Calculations on CsIBr6 in R-3m with PBEsol yield a bulk modulus of 10 GPa.